Task: estimate the PBEsol result for tetragonal CaTiO3 (I4/mcm) (-2.4% biaxial strain in the (001) plane).
Answer: total energy per atom referenced to zero strain 14.05 meV per atom and average in-plane normal stress (+ tensile, − compressive) -8.619 GPa

Q: What does vdW-DF-cx give for ReO3-type AlF₃ (under biaxial strain of -2% in the (001) plane)?
A: The total energy per atom referenced to zero strain is 10.72 meV per atom and the average in-plane normal stress (+ tensile, − compressive) is -7.391 GPa.

Q: What does MACE-MPA-0 (machine-learned potential) give for C-type Y₂O₃ (under biaxial strain of -1.2% in the (001) plane)?
A: The total energy per atom referenced to zero strain is 3.017 meV per atom and the average in-plane normal stress (+ tensile, − compressive) is -2.657 GPa.

Task: estimate the PBE result for pyrite-type SnO₂ (under biaxial strain of +2% in the (111) plane).
Answer: total energy per atom referenced to zero strain 9.047 meV per atom and average in-plane normal stress (+ tensile, − compressive) 6.295 GPa

Q: What does PBE+D3 give for CdHgBr4 (P-4m2) (+1.5% biaxial strain in the (001) plane)?
A: The total energy per atom referenced to zero strain is 0.847 meV per atom and the average in-plane normal stress (+ tensile, − compressive) is 0.270 GPa.

Q: What does r²SCAN give for cubic cesium platinum iodide Cs₂PtI₆ (Fm3̄m) (biaxially strained by +2.4% in the (001) plane, cell otherwise fixed)?
A: The total energy per atom referenced to zero strain is 2.972 meV per atom and the average in-plane normal stress (+ tensile, − compressive) is 0.460 GPa.

Q: What does MACE-MPA-0 (machine-learned potential) give for trigonal chromium molybdenum nitride CrMoN₂ (P3̄m1) (under biaxial strain of -1% in the (0001) plane)?
A: The total energy per atom referenced to zero strain is 4.109 meV per atom and the average in-plane normal stress (+ tensile, − compressive) is -7.245 GPa.

Q: What does PET-MAD-S 1.6 (machine-learned potential) give for CdHgZn2S4 (Cm) (-3% biaxial strain in the (100) plane, other dimensions held)?
A: The total energy per atom referenced to zero strain is 18.49 meV per atom and the average in-plane normal stress (+ tensile, − compressive) is -4.641 GPa.